[r2SCAN+rVV10] polar o-phase (Pca21) HfO₂ (111) layer between two grounded Ni (111) contacts, 6 cation planes thick, fcc Ni strained to fit the film, abrupt single-domain model, polarization counted from cubic fluorite, at the interface that the polarization points away from (remark: not checked against measurements): areal density of contacts from the film's O to the electrode's Ni = 13.4 per nm², shortest length of contacts from the film's O to the electrode's Ni = 1.94 Å, mean length of contacts from the film's O to the electrode's Ni = 2.04 Å, areal density of contacts from the film's Hf to the electrode's Ni = 31.2 per nm², shortest length of contacts from the film's Hf to the electrode's Ni = 2.88 Å, mean length of contacts from the film's Hf to the electrode's Ni = 3.19 Å